With PBEsol at r2SCAN's lattice, we obtain for Ga incorporated on the Hf sublattice adjacent to a H interstitial defect in monoclinic HZO (HfZrO$_4$) (Pc, No. 7) (polar orthorhombic polymorph, Hf/Zr ordered in alternate (001) layers, net charge 0, local symmetry C1) a hydrogen–oxygen bond distance in the defect center of 0.999 Å and a H···A distance (A = nearest acceptor faced by the defect H, here O) of 1.788 Å.
With B2GP-PLYP-D3(BJ)//ωB97X-D3(BJ), we obtain for the gas-phase dissociative ionization e⁻ + Zr(OtBu)2 → Zr(OtBu) + OtBu⁺ (rearranged) + 2 e⁻ (remark: not checked against measurements; spin-contaminated) a minimum energy thermochemically required for the reaction at 0 K of 10.96 eV.
With ωB97X-D3(BJ), we obtain for gaseous Ti(SiH3)4⁻ (doublet, anion of: tetrakis(silyl)titanium) a stockholder (Hirshfeld) charge on Ti of 0.16 e, a Hirshfeld charge on each silyl ligand of -0.29 e, an integrated spin density on the Ti atom (Hirshfeld partitioning) of 0.97 and a Hirshfeld spin population on each silyl ligand of 0.01.
With r2SCAN+rVV10, we obtain for a surface W atom (bonded to 10 W, and to Mo and Cl of the adsorbate; 0.1 Å below the adsorbate-free surface's top heavy atom) beside the adsorbed product of the step MoO2Cl2 → MoOCl2* + O* on clean W(110) (areal coverage of 0.88 per square nanometer) (remark: the product may have lower forms) a min. W-W bond distance of 2.65 Å, a d$_{max}$(W–W) of 3.23 Å, a distance from surface W to the bonded Mo atom of the adsorbate of 2.45 Å and a distance from surface W to the bonded Cl atom of the adsorbate of 2.65 Å.
With transition-state theory on optB88-vdW//r2SCAN+rVV10, we obtain for the reaction O-H* + Hf(MeCp)2Me(OMe) → O-Hf(MeCp)2(OMe)* + CH4 (Hf(MeCp)2Me(OMe) = methoxo(methyl)bis(methylcyclopentadienyl)hafnium) at a full inhibitor layer of aniline (bound by aniline + OH* → C6H6N* + H2O; 4.2 per nm²), less one molecule per cell, on amorphous HfO2 with 6.7 OH per nm² (1.19 nm² cell, gas at 10 Pa) (remark: not checked against measurements; a surface atom is drawn up, over an unknown barrier; an unconfirmed saddle; one patch of a glass that a learned potential made; with estimated vibrations) a log₁₀ of the net reaction rate per surface site (s⁻¹) at 150 °C, side reactions ignored of -18.8, a log₁₀ of the net reaction rate per surface site (s⁻¹) at 250 °C, side reactions ignored of -16.1 and a log₁₀ of the net reaction rate per surface site (s⁻¹) at 350 °C, side reactions ignored of -14.3.
Calculations on SiH$_2$Cl$_2$/Cu(111), clean surface (molecularly adsorbed at 1.14 per nm²) with r2SCAN+rVV10 (remark: this method missed its lab check) yield an E$_{slab}$+ads − E$_{slab}$ − E$_{ads}$,free of -0.77 eV.
Calculations on the gas-phase dissociative electron attachment e⁻ + dmap → (CH3)2NCH2CHO + CH3⁻ (parent molecule: 1-dimethylamino-2-propoxyl radical) with B2GP-PLYP-D3(BJ)//ωB97X-D3(BJ) (remark: not checked against measurements) yield a minimum energy thermochemically required for the reaction at 0 K of 0.31 eV.
Calculations on the gas-phase reaction NH3 → NH2 + H with CCSD(T)//PBE0-D3(BJ) (remark: not checked against measurements) yield a bond strength as the dissociation enthalpy at T = 298 K of 445.8 kJ mol⁻¹.
With ωB97M-V//ωB97X-D3(BJ), we obtain for the gas-phase dissociation Sb(NH2)2⁻ → Sb(NH2)⁻ + NH2 (remark: not checked against measurements) a dissociation energy at 0 K of 2.57 eV.
Calculations on tetragonal Ge$_2$LaRh$_2$ (I4/mmm, No. 139) (cell and coordinates from the r²SCAN meta-GGA) with HSE06 + Boltzmann transport with a constant mean free path (remark: the same calculation in r2SCAN missed its lab check; so anisotropic that a polycrystal's value can lie far from the mean) yield an apparent carrier concentration from the magnitude of the mean Hall coefficient at 295 K of 3.12 ×10²² cm⁻³ and a μ$_{Hall}$/ℓ (T = 295 K, MFP ℓ in nm) of 1.08 cm²/(V s).
With DFT (r2SCAN), we obtain for the N_O defect in a-In-Ga-O (In/Ga = 1/5) (site: O, original bonds: Ga 1.89/1.93/2.06/2.28 Å, Fermi level: CBM, reference states: ½N$_2$ and ½O$_2$) (remark: a learned potential made the glass; not checked against measurements, and a related check on crystals missed; one site in one model; includes a lasting rearrangement of the glass) a ΔE$_f$ (charge +1) of 6.36 eV.
With r2SCAN+rVV10 with HSE06 band edges, we obtain for Sn on Zn's site in ZnTe (F-43m) (in the growth that favours it most, with chemical potentials relative to the elements of 0 eV for Sn and -0.51 eV for Zn) (remark: the defect may not keep this charge in a larger cell; not checked against measurements) a formation energy at the VBM for charge state -3 of 9.12 eV and a formation energy at the VBM for charge state -4 of 11.67 eV.
Calculations on a C atom (in C11H24N3Zr; bonded to H, 2 C and Zr; one of 5 alike) of reacted ZrCp(NMe2)3 (turned into C11H24N3Zr (with H from the slab, on O)) on α-cristobalite SiO2(101) with 4.9 single silanols per nm² (coverage 0.61 per nm²) with r2SCAN+rVV10 (remark: other products may be lower) yield an interatomic distance between bonded C and H atoms of 1.08 Å, a min. C-C bond distance of 1.41 Å, a d$_{max}$(C–C) of 1.42 Å, an interatomic distance between bonded C and Zr atoms of 2.53 Å and a perpendicular height above the outermost heavy atom of the adsorbate-free substrate of 2.9 Å.
With HSE06 + transition-state theory with a kT/h prefactor, we obtain for a trivalent silicon defect (neighbors: 2 Ge + 1 O) near the interface of Si-lattice-matched strained Si$_{0.75}$Ge$_{0.25}$(001) with a HfO$_2$-on-SiO$_2$ dielectric (0.4 Å into the Si0.75Ge0.25 from interface 4, the lower (001) face of Si0.75Ge0.25 against SiO2, total charge +1, reaction: Si-H + H on an anion → bare Si + H2) (remark: one path at one site in one model; this method missed its lab check) a log10 of the ZPE-corrected reverse rate constant in s⁻¹ at 125 °C of 6.2 and a log10 of the ZPE-corrected reverse rate constant in s⁻¹ at 400 °C of 9.2.
Calculations on diffusion of the Cu self-interstitial along the coincidence interface of Al-terminated θ-CuAl2(001) with O-terminated α-quartz SiO2(0001) (3:5 heterointerface supercell, azimuthal angle 15°, misfit strain of 3.5% and -0.4% accommodated in SiO$_2$) with DFT (PBEsol) (remark: the same calculation in r2SCAN missed its lab check; an idealized interface) yield a ΔE$_m$ ([010]) of 0.87 eV, a ΔE$_m$ ([-100]) of 0.87 eV, a lowest-direction migration energy relative to bulk of 0.20 eV and a migration barrier in the easiest direction minus the bulk's, plus the segregation energy of -0.75 eV.
Calculations on the vapor-phase elimination of atomic H from IrH(CO)$_4$ to give Ir(CO)$_4$ with ωB97M-V//ωB97X-D3(BJ) (remark: not checked against measurements) yield a dissociation energy at 0 K of 3.21 eV.